[transition-state theory on ωB97M(2)//PBE0-D3(BJ) with Lindemann falloff] gas-phase reaction SiH3N(C(CH3)(NCH3))(CH3) → SiHN(C(CH3)(NCH3))(CH3) + H2 (remark: the same calculation in ωB97M-V missed its lab check on main-group rates): common logarithm of the gas-phase rate coefficient in s⁻¹ at 300 °C, N2 pressure 100 Pa = -9.1
[transition-state theory on r2SCAN+rVV10] amorphous Si4O5N2, reaction Si-N + NH3 → Si-NH2 + H-N of one molecule with one Si-N bond, at one 1.71 Å bond picked as typical, with the attacked Si bonded to 4 N, and the leaving N to 3 Si at angles of 113° and 129° to the bond (remark: not checked against measurements; a learned potential made the glass; other bonds change too; may be several orders of magnitude too high; includes the molecule's move from another atom, where it may react more easily; rough, as the saddle's unstable mode wasn't resolved; the attacked bond doesn't fully break; no tunnelling or back reaction): common logarithm of the rate constant in s⁻¹ at T = 25 °C, given a molecule neighboring the bond = -8.4
[BEEF-vdW + harmonic transition-state theory on rescaled rev-vdW-DF2 geometries and vibrations] F in-diffusion at Si-terminated NiSi2(111), starting at the energetically preferred surface site and ending at the preferred site in the first 2.58 Å below the surface, 2.0 F atoms/nm² (remark: not checked against measurements; a whole plane shifted sideways, so it may depend on the slab's size; a lower route may have been missed): decadic logarithm of the 200 °C rate coefficient in s⁻¹ = -34.9, decadic logarithm of the 300 °C rate coefficient in s⁻¹ = -26.7, decadic logarithm of the 400 °C rate coefficient in s⁻¹ = -20.9
[RPBE + harmonic transition-state theory on rescaled rev-vdW-DF2 geometries and vibrations] outward diffusion of H at the Ru/Si-terminated CsCl-type RuSi(110) surface, 1.4 H atoms/nm², from its most stable site up to 2.15 Å deep to that on the surface, no tunneling (remark: not checked against measurements): decadic logarithm of the 200 °C rate coefficient in s⁻¹ = 13.0, decadic logarithm of the 300 °C rate coefficient in s⁻¹ = 13.1, decadic logarithm of the 400 °C rate coefficient in s⁻¹ = 13.1
[transition-state theory on r2SCAN+rVV10] amorphous Al2O3, reaction Al-O + NH3 → Al-NH2 + H-O of one molecule with one Al-O bond, at one 1.83 Å bond picked for a low transition state, with the attacked Al bonded to 5 O, and the leaving O to 3 Al at angles of 118° and 148° to the bond (remark: not checked against measurements; a learned potential made the glass; other bonds change too; may be several orders of magnitude too high; the search is unsure in glasses with a metal; no tunnelling or back reaction): common logarithm of the rate constant in s⁻¹ at T = 25 °C, given a molecule neighboring the bond = 0.9
[transition-state theory on r2SCAN+rVV10] amorphous Hf2Si2O5N2 network, reaction Si-N + NH3 → Si-NH2 + H-N of one molecule with one Si-N bond, at one 1.78 Å bond picked for a low transition state and for a low product, with the attacked Si bonded to 3 O and 1 N, and the leaving N to 3 Si at angles of 116° and 120° to the bond (remark: not checked against measurements; a learned potential made the glass; the search is unsure in glasses with a metal; rough, as the saddle's unstable mode wasn't resolved; no tunnelling or back reaction): common logarithm of the rate constant in s⁻¹ at T = 400 °C, given a molecule neighboring the bond = 11.0, decadic logarithm of the rate in s⁻¹, normalised per bond, with the dissolved molecules in equilibrium with 1 bar of gas at 400 °C = 2.6, common logarithm of the rate constant in s⁻¹ at T = 900 °C, given a molecule neighboring the bond = 11.8, decadic logarithm of the rate in s⁻¹, normalised per bond, with the dissolved molecules in equilibrium with 1 bar of gas at 900 °C = 3.3
[rev-vdW-DF2 + harmonic transition-state theory] diffusion of subsurface N toward the Al-terminated θ-CuAl2(001) surface, 9.6 N/nm² adlayer (7 per cell), initial state: weakest-bound atom at its most stable site up to 2.15 Å deep, final state: at its most stable surface site, others adsorbed throughout (remark: not checked against measurements; the layer reconstructs the surface, and other reconstructions may be lower; a whole plane shifted sideways, so it may depend on the slab's size; metastable, as a structure with another adatom moved lies lower; a lower route may have been missed): decadic logarithm of the 200 °C rate coefficient in s⁻¹ = 2.5, decadic logarithm of the 300 °C rate coefficient in s⁻¹ = 4.4, decadic logarithm of the 400 °C rate coefficient in s⁻¹ = 5.7
[r2SCAN+rVV10 + harmonic transition-state theory on rescaled rev-vdW-DF2 geometries and vibrations] inward diffusion of N at the Si-terminated C54-TiSi2(111) surface, axes a < b < c, the most weakly bound atom of an adsorbed layer of 4.4 N atoms/nm² (3 per cell), with the others left on the surface, from its most stable site on the surface to that up to 2.15 Å deep (remark: not checked against measurements; the clean surface is partly reconstructed): decadic logarithm of the 200 °C rate coefficient in s⁻¹ = -4.1, decadic logarithm of the 300 °C rate coefficient in s⁻¹ = -1.2, decadic logarithm of the 400 °C rate coefficient in s⁻¹ = 1.0
[transition-state theory on r2SCAN-D4//PBE0-D3(BJ) with Lindemann falloff] the gas-phase reaction SiH3CH3 → CH4 + SiH2 (remark: the same calculation in ωB97M-V missed its lab check on main-group rates): common logarithm of the gas-phase rate coefficient in s⁻¹ at 300 °C, N2 pressure 100 Pa = -11.9
[transition-state theory on ωB97M(2)//PBE0-D3(BJ) with Lindemann falloff] gas-phase reaction BH2I → BI + H2 (remark: the same calculation in ωB97M-V missed its lab check on main-group rates): common logarithm of the gas-phase rate coefficient in s⁻¹ at 300 °C, N2 pressure 100 Pa = -22.3
[transition-state theory on PBE0-D3(BJ) with Lindemann falloff] gas-phase reaction Al(N(CH3)2)2Cl → AlH(N(CH3)2)Cl + CH3NCH2 (remark: the same calculation in ωB97M-V missed its lab check on main-group rates; the saddle lies below the separated products): common logarithm of the gas-phase rate coefficient in s⁻¹ at 300 °C, N2 pressure 100 Pa = -2.1
[transition-state theory on r2SCAN+rVV10] silicon-rich amorphous SiN:H containing 13 at.% hydrogen (modeled as Si52N56H16), reaction Si-Si + HF → Si-F + H-Si of one molecule with one Si-Si bond, one typical scissile bond of 2.41 Å, first coordination shell of the attacked Si: 1 H, 2 N, 1 Si, of the leaving Si: 3 N, 1 Si at 107°, 110° and 111° from the bond (remark: not checked against measurements; the glass is a bond-switching model; other bonds change too; may be several orders of magnitude too high; no tunnelling or back reaction): common logarithm of the rate constant in s⁻¹ at T = 25 °C, given a molecule neighboring the bond = -12.3, decadic logarithm of the rate in s⁻¹, normalised per bond, with the dissolved molecules in equilibrium with 1 bar of gas at 25 °C = -18.1